First-principles data

- Hf5N4 (R-3m, #166), Zr_Hf defect (site 1 of 3), 1/20 substitution: HSE substitution energy E_sub -0.19 eV
- Sn4CdTe5(100) surface (I4/m, #87), 14.8 Å thin film: GGA-PBEsol electron work function 4.26 eV
- Ti4Hf3CN6 (R3m, #160): GGA-PBEsol E_form -1.75 eV atom⁻¹
- BaO6Br2 (C2/c, #15), neutral V_Br defect, 36-atom supercell: HSE mean radial displacement of the defect's first coordination shell (positive outward) -0.570 Å, maximum host-atom displacement 1.600 Å
- MoGaO4F(100) surface (P4/nmm, #129), 10.2 Å thin film: HSE ionization energy 9.09 eV
- Bi2Te3-type indium sesquitelluride (R-3m, #166), Y_In defect, 1/14 substitution: rVV10 (remark: doubtful: it relaxed to a cell whose proportions differ from the given one's by over 8%) DOS within ~0.4 eV of E_F 0.403 states/eV per atom
- In4SbTe3 (I4/mmm, #139): SOGGA DOS within ~0.2 eV of E_F 0.356 states/eV per atom
- GdFeO3-type bismuth manganese trioxide(001) surface, 8.1 Å thin film: GGA-PBEsol electron work function 4.13 eV
- Ag2Au (Immm, #71), Cd_Au defect, 1/9 substitution: GGA-PBEsol (remark: doubtful) substitution energy E_sub -0.03 eV
- Sn3AlCu4La2 (C222, #21), In_Sn defect (4-fold site), 1/9 substitution: HSE DOS within ~0.4 eV of E_F 0.330 states/eV per atom
- CsKPdH4 (I-4m2), (100) surface, 9.1 Å film: HSE ionization energy 5.22 eV
- PdSrBa2 (Immm, #71): HSE (remark: doubtful: it includes the strain energy of another functional's geometry) E_form -0.42 eV atom⁻¹
- NbTa2Hf3C6 (P-3m1, #164): PBEsol+DMFT maximum long-time d-shell magnetic moment in the paramagnetic phase 0.026 Bohr magnetons, maximum equal-time d-shell moment 1.648 Bohr magnetons
- CoTeI (P2_1/m, #11), nanosheet, 1 ML: DFT-LDA (remark: doubtful: it includes the strain energy of another functional's geometry) E_form -0.29 eV atom⁻¹
- VHfS2Te2 (P2/m, #10), nanosheet, 1 ML: DFT-LDA theoretical bandgap energy 0.00 eV
- Ti4NbCN4 (I4/mmm), neutral N vacancy (next to 6 Ti), 50-atom cell: HSEsol DOS within ~0.4 eV of E_F 0.328 states/eV per atom
- Ga3In4Sb7 (I-4m2, #119), neutral Ga_i defect, 28-atom supercell: HSE theoretical maximum bandgap in the neighbourhood of the Fermi energy 0.241 eV, theoretical energy gap between occupied and unoccupied states 0.000 eV
- VWNb2S8 (Pmm2, #25): SOGGA (remark: doubtful: it includes the strain energy of another functional's geometry) E_form -1.01 eV atom⁻¹
- BiSc3Te2, (001)-oriented film, ~12 Å thick, indexed on the ordered crystal's axes, outermost Te replaced by S: GGA-PBEsol electron work function 3.00 eV
- M-type gadolinium orthotantalate, Sn_Ta defect, 1/4 substitution: PET-OMat-S (machine-learned potential) substitution energy E_sub 6.21 eV
- L21 AlTiZr2: TM magnetic moment 0.55 μ_B/atom
- HgRb6S4 (P6_3mc, #186): PBE0-1/3 theoretical maximum bandgap in the neighbourhood of the Fermi energy 3.741 eV, theoretical energy gap between occupied and unoccupied states 3.741 eV
- MgScS2 (R-3m): HSE theoretical bandgap energy 0.00 eV
- stannite Cu2ZnGeS4 (I-42m), Rh substituting for Cu, 1 in 8: revTPSS net spin magnetization integrated over the cell 2 Bohr magnetons, maximum atom-resolved spin moment 1.112 Bohr magnetons